DFT results

ZnWO4 (space group P2/c) was studied in HSE06+D3, where its calculated bandgap energy equals 4.53 eV.